DFT results

compound & symmetry & system & method & remark & pair binding energy (positive when binding is favorable) [eV] \\
\hline
ruthenium metal & P63/mmc & F–F complex, with each F sitting off-centre in its own Ru vacancy,, 96-site supercell, 2.34 Å apart on lattice sites 2.65 Å apart, no shared host neighbours, one F beside 2 Ru, the other beside 3 Ru & RPBE on rescaled r²SCAN geometries & the same calculation in r2SCAN missed its lab check on indium's pairs in Cu and Ag; may include binding to the vacancy beside F & 1.330 \\
molybdenum & Im-3m & Ru_Mo–F_Mo pair (with F off-center), supercell of 108 sites, pair distance 2.66 Å, ideal sites 2.73 Å apart, 1 shared host neighbour, F with 4 neighbouring Mo & r2SCAN & this method missed its lab check on indium's pairs in Cu and Ag; may include binding to the vacancy beside F & 0.368 \\